Simulation summary

FeZn in P4/mmm by DFT-r2SCAN -> volume dependence of the magnetic moment, ∂ln m/∂ln V 0.60, hydrostatic bulk modulus 139 GPa